Computed values

## gas-phase electron-impact dissociative ionization e + CHClBr2 → CHBr2⁺ + Cl + 2e
ωB97M-V//ωB97X-D3(BJ) results
thermochemical threshold at 0 K: 11.26 eV

## the gas-phase ion-pair formation e⁻ + AsHF2 → AsF2⁺ + H⁻ + e⁻
B2GP-PLYP-D3(BJ)//ωB97X-D3(BJ) results
remark: not checked against measurements
thermochemical threshold at 0 K: 11.31 eV

## the gas-phase ion-pair formation e⁻ + SiEt(OMe)3 → Si(OMe)3⁺ + C2H5⁻ + e⁻
r2SCAN-D4//ωB97X-D3(BJ) results
remark: not checked against measurements
thermochemical threshold at 0 K: 10.24 eV

## the gas-phase dissociative ionization e⁻ + BMe(AsH3) → BMe + AsH3⁺ + 2 e⁻
r2SCAN-D4//ωB97X-D3(BJ) results
remark: not checked against measurements; a ground state's spin is unsure
thermochemical threshold at 0 K: 9.90 eV

## gas-phase dissociative ionization e⁻ + Zn(allyl)Cl → Zn(allyl) + Cl⁺ + 2 e⁻
PBE0-D3(BJ)//ωB97X-D3(BJ) results
remark: not checked against measurements
thermochemical threshold at 0 K: 17.44 eV

## the gas-phase dissociative electron attachment e⁻ + IrCl2(NH2) → IrCl2 + NH2⁻
PBE0-D3(BJ)//ωB97X-D3(BJ) results
remark: not checked against measurements
thermochemical threshold at 0 K: 2.16 eV

## gas-phase dissociative electron attachment e⁻ + SeMeCl → SeMe + Cl⁻
r2SCAN-D4//ωB97X-D3(BJ) results
remark: not checked against measurements
thermochemical threshold at 0 K: -0.93 eV

## the gas-phase dissociative electron attachment e⁻ + EtNH2 → C2H5 + NH2⁻, parent molecule: ethylamine
ωB97M-V//ωB97X-D3(BJ) results
remark: not checked against measurements
thermochemical threshold at 0 K: 2.92 eV

## gas-phase EI fragmentation pathway Rh(SiH3)(CO)2 + e⁻ → [Rh(SiH3)(CO)]⁺ + CO + 2e⁻
CCSD(T)//ωB97X-D3(BJ) results
remark: not checked against measurements
thermochemical threshold at 0 K: 9.40 eV

## gas-phase ion-pair formation e⁻ + tBuI → tBu⁺ + I⁻ + e⁻, parent molecule: tert-butyl iodide
B2GP-PLYP-D3(BJ)//ωB97X-D3(BJ) results
remark: not checked against measurements
thermochemical threshold at 0 K: 6.05 eV

## gas-phase dissociative electron attachment e⁻ + MoMeF3 → MoMeF2 + F⁻
PBE0-D3(BJ)//ωB97X-D3(BJ) results
remark: not checked against measurements
thermochemical threshold at 0 K: 1.75 eV

## gas-phase ion-pair formation e⁻ + toluene → C7H7⁺ (SMILES Cc1[c]cccc1) + H⁻ + e⁻
B2GP-PLYP-D3(BJ)//ωB97X-D3(BJ) results
remark: not checked against measurements
thermochemical threshold at 0 K: 12.15 eV

## the gas-phase ion-pair formation e⁻ + GaMe3(NMe3) → GaMe3⁻ + NMe3⁺ + e⁻
ωB97M-V//ωB97X-D3(BJ) results
remark: not checked against measurements
thermochemical threshold at 0 K: 8.80 eV

## gas-phase ion-pair formation e⁻ + (CF3CO)2O → CF3C(O)OCO⁻ (as loosely held pieces) + CF3⁺ + e⁻, parent molecule: trifluoroacetic anhydride
r2SCAN-D4//ωB97X-D3(BJ) results
remark: not checked against measurements
thermochemical threshold at 0 K: 8.80 eV

## gas-phase dissociative ionization e⁻ + SnH2(PMe3) → SnH2 + PMe3⁺ + 2 e⁻
B2GP-PLYP-D3(BJ)//ωB97X-D3(BJ) results
remark: not checked against measurements
thermochemical threshold at 0 K: 8.95 eV

## gas-phase electron-impact dissociative ionization e + IrOI → IrI⁺ + O + 2e
ωB97M-V//ωB97X-D3(BJ) results
remark: not checked against measurements; a ground state's spin is unsure; spin-contaminated
thermochemical threshold at 0 K: 13.25 eV